First-principles data

At the r2SCAN level, AsAuPd<sub>2</sub> (Cmcm) shows a worst-axis resistivity scaling figure of merit ρ<sub>0</sub> × λ of 24.0 ×10⁻¹⁶ Ω m².
At the r2SCAN level, Sc12Cr5C15 (P-62m) shows a worst-axis resistivity scaling figure of merit ρ<sub>0</sub> × λ of 83.5 ×10⁻¹⁶ Ω m² and a degree of transport spin polarisation of -4 %.
According to r2SCAN, Mg<sub>6</sub>Sc<sub>2</sub>Zr (P6/mmm) has a worst-axis resistivity scaling figure of merit ρ<sub>0</sub> × λ of 21.1 ×10⁻¹⁶ Ω m².
At the r2SCAN+rVV10 level, Nb2Se3 (C2/m) shows a worst-axis resistivity scaling figure of merit ρ<sub>0</sub> × λ of 243 ×10⁻¹⁶ Ω m².
According to r2SCAN, MnNbPd<sub>2</sub> (P4/mmm) has a worst-axis resistivity scaling figure of merit ρ<sub>0</sub> × λ of 17.3 ×10⁻¹⁶ Ω m² and a degree of transport spin polarisation of -54 %.
At the r2SCAN level, N<sub>5</sub>PY<sub>3</sub> (I4/mcm) shows a worst-axis resistivity scaling figure of merit ρ<sub>0</sub> × λ of 22.8 ×10⁻¹⁶ Ω m² and a degree of transport spin polarisation of -57 %.
According to r2SCAN, La<sub>2</sub>PPd<sub>2</sub>Si (P-6m2) has a worst-axis resistivity scaling figure of merit ρ<sub>0</sub> × λ of 185 ×10⁻¹⁶ Ω m².
At the r2SCAN+rVV10 level, Y2SbP (R-3m) shows a worst-axis resistivity scaling figure of merit ρ<sub>0</sub> × λ of 66.1 ×10⁻¹⁶ Ω m².
According to r2SCAN, Ga<sub>3</sub>RhRu<sub>2</sub> (Cmmm) has a worst-axis resistivity scaling figure of merit ρ<sub>0</sub> × λ of 11.9 ×10⁻¹⁶ Ω m².
According to r2SCAN, LaScCu2Sn2 (P-3m1) has a worst-axis resistivity scaling figure of merit ρ<sub>0</sub> × λ of 52.8 ×10⁻¹⁶ Ω m².
At the r2SCAN level, La<sub>3</sub>Sn<sub>4</sub>Zn<sub>4</sub> (Immm) shows a worst-axis resistivity scaling figure of merit ρ<sub>0</sub> × λ of 32.2 ×10⁻¹⁶ Ω m².
At the r2SCAN level, Ir<sub>3</sub>La<sub>2</sub>RuSi<sub>4</sub> (P-4m2) shows a worst-axis resistivity scaling figure of merit ρ<sub>0</sub> × λ of 63.8 ×10⁻¹⁶ Ω m².